First-principles data

Compound	System	Method	Remark	Fermi contact term for ¹¹⁵In [MHz]	Weakest principal hyperfine coupling to the indium-115 nucleus [MHz]	Principal hyperfine parameter A_ii of ¹¹⁵In (second largest in magnitude) [MHz]	Principal ¹¹⁵In hyperfine coupling constant of greatest magnitude [MHz]
a-InGaZnO4 at a low density of 4.75 g/cm³	In atom (neighbours O at 2.06, 2.10, 2.13, 2.18 and 2.23 Å; H at 2.30 Å; nearest metal Ga at 2.90 Å; 2.3 Å from the defect) at interstitial H (charge 0; as H on metal; nearest metals In at 2.3 Å, In at 2.5 Å, In at 2.6 Å, Ga at 2.7 Å and In at 2.8 Å)	DFT (r2SCAN)	a learned potential made the glass; the structure isn't a minimum in HSE06; this method's Ga and In couplings were 30 to 70% too small in two measured radicals; the isotropic part lacks core polarization; this form is never the stable one in HSE06	-220	-207	-225	-228